## rhombohedral Y2CS [R-3m]
rev-vdW-DF2 results
DOS near EF (about ±0.4 eV): 0.182 states/eV per atom

## tetragonal ZrSc4Mg [P4/mmm]
DFT (LDA) results
DOS near EF (about ±0.4 eV): 1.530 states/eV per atom

## rhombohedral PdHf2Te6 [R-3]
DFT-PBEsol results
DOS near EF (about ±0.4 eV): 0.525 states/eV per atom
Voigt–Reuss–Hill shear modulus: 10.06 GPa
Young's modulus (Voigt–Reuss–Hill average): 26.23 GPa
frequency of the highest optical mode at Γ in the computed cell: 179.5 cm-1
isotropic Poisson ratio (VRH): 0.303
polycrystalline P-wave velocity: 2.106 km s⁻¹

## monoclinic NiP2 [P21/c]
vdW-DF3-opt2 results
DOS near EF (about ±0.4 eV): 0.227 states/eV per atom

## Mn3Fe2NiAl6 [Cmmm]
DFT-HSE06 results
remark: doubtful: it relaxed to a cell whose proportions differ from the given one's by over 8%
DOS near EF (about ±0.4 eV): 0.258 states/eV per atom
spin polarisation near the Fermi level: -36.06 %
maximum local spin moment: 3.963 μB

## MnFe2Al3 [P4/mmm]
WC results
DOS near EF (about ±0.4 eV): 0.984 states/eV per atom
spin polarisation near the Fermi level: -52.96 %
maximum local spin moment: 2.138 μB

## tetragonal AlLuY2O [P4/mmm]
DFT-r2SCAN results
DOS near EF (about ±0.4 eV): 0.564 states/eV per atom
frequency of the highest optical mode at Γ in the computed cell: 418.8 cm-1

## rhombohedral Sn6Cu3NiCo2 [R-3], pressurized to 16 GPa
DFT (LDA) results
DOS near EF (about ±0.4 eV): 0.498 states/eV per atom

## monoclinic Bi3Sn2Au [Cc]
HISS results
DOS near EF (about ±0.4 eV): 0.139 states/eV per atom

## PdO2 [Pa-3]
DFT (LDA) results
DOS near EF (about ±0.4 eV): 0.684 states/eV per atom

## trigonal InGa5PBi5 [P3m1]
DFT-HSE06 results
DOS near EF (about ±0.4 eV): 0.076 states/eV per atom

## orthorhombic Sn2InPd3 [Cmmm]
rMS-RPBEl results
DOS near EF (about ±0.4 eV): 0.334 states/eV per atom